First-principles data

[PBEsol] hydroxylated α-cristobalite SiO2(101) (single silanols, 4.9 OH/nm²), band of the bend of OH bonded to Al and Hf (one mode per cell) at the reacting site after the step Hf-O-H* + AlMe3 → Hf-O-AlMe2* + CH4 (earlier: HfCl4 binds at O-H and loses Cl as HCl, then H2O replaces the grafted group's Cl with OH, releasing HCl (three times)), 1.6 nm² surface cell (remark: such values missed their lab check in r2SCAN+rVV10; the product may have lower forms): harmonic wavenumber = 770 cm-1